Computed values

Within mBJ, trigonal elemental selenium (+4.5% shear strain between [11-20] and [0001]) is found to have a CBM effective mass of 0.42 mₑ.